DFT results

DFT-r2SCAN predicts that LaIr12B6 (R-3m) has a ρ × λ (worst axis) of 18.2 ×10⁻¹⁶ Ω m². DFT-r2SCAN gives Co₂Sc₃B₂N₃ (I4/mmm) a ρ × λ (worst axis) of 45.2 ×10⁻¹⁶ Ω m² and a transport spin polarization of -3 %. DFT-r2SCAN predicts that TiVW₂ (Immm) has a ρ × λ (worst axis) of 12.5 ×10⁻¹⁶ Ω m². DFT-r2SCAN predicts that ScTa₂Ir₉ (P4/mmm) has a ρ × λ (worst axis) of 12.4 ×10⁻¹⁶ Ω m². DFT-r2SCAN predicts that Rh₆Zn₅Al (Cmmm) has a ρ × λ (worst axis) of 9.81 ×10⁻¹⁶ Ω m². DFT-r2SCAN gives Ir₃Cu (C2/m) a ρ × λ (worst axis) of 21.0 ×10⁻¹⁶ Ω m². DFT-r2SCAN predicts that TaPd₆Au (P4/mmm) has a ρ × λ (worst axis) of 20.8 ×10⁻¹⁶ Ω m². DFT-r2SCAN predicts that CaPd₄Ga₈ (I4/mmm) has a ρ × λ (worst axis) of 21.9 ×10⁻¹⁶ Ω m².